First-principles data

BCl3 adsorbed on bare Ru(10-10), coverage 1.09 per nm², intact; r2SCAN+rVV10 (remark: this method missed its lab check; at best metastable, as a reacted form is lower in r2SCAN+rVV10); E_slab+ads − E_slab − E_ads,free -2.60 eV